Calculated properties

TiSiN2O (Cc), -1.2% biaxial strain in the (001) plane / DFT (PBEsol) / wavenumber of the lowest-lying optical phonon at the Brillouin zone centre (negative if imaginary) 137.6 cm^-1
TaNb3Co8 (R3m, no. 160) / SevenNet-l3i5 (machine-learned potential) / wavenumber of the lowest-lying optical phonon at the Brillouin zone centre (negative if imaginary) 43.99 cm^-1